triclinic Cd2PbS2Se (No. 1); PBEsol; lowest q = 0 optical phonon frequency ν_opt (minus sign if imaginary): 31.97 1/cm
orthorhombic Fr2Mn2BrCl5 (No. 38), +0.8% axial strain in the [100] direction; r2SCAN (remark: not the ground state); largest atomic spin magnetic moment: 4.559 μ_B; strain energy per atom: 0.285 meV per atom; uniaxial stress σ (positive in tension): 0.365 GPa
monoclinic Pb4Mg2S3Se3 (No. 12); MACE-MPA-0 (machine-learned potential); formation energy per atom: -0.8 eV per atom
CuNb5 (Cmmm); r2SCAN; density of electronic states g(E) within roughly 0.2 eV on either side of the Fermi level: 0.793 states/eV per atom; VRH shear modulus G: 44.29 GPa; Young's modulus E in the Hill approximation: 122.5 GPa; VRH Poisson's ratio: 0.383; speed of sound (longitudinal, polycrystalline): 5.228 km s⁻¹; S-wave velocity of the polycrystalline material: 2.280 km s⁻¹